First-principles data

Within r²SCAN+D3(BJ), a sheet of WSSe (Cm) (1 layer) is found to have a VBM depth below vacuum of 5.5 eV.
Within DFT (PBE), a (100) slab of ZrPtGe$_2$ (No. 31) (slab thickness = 4.1 Å) is found to have an electronic DOS in a window of about ±0.2 eV centered on the Fermi energy of 0.548 states/eV per atom.
A neutral vacancy on the Zn sublattice (V$_{\mathrm{Zn}}$) (site 1 of 2) in Mg$_2$CdZnTe$_4$ (No. 1) (32-atom simulation cell, with respect to the elemental phases) was studied in MACE-MPA-0+D3(BJ) (machine-learned potential), where its energy of formation equals 1.8 eV.
HfVS$_4$ (No. 7) was studied in PBEsol+U, where its magnetic moment equals 0.2 μB per atom.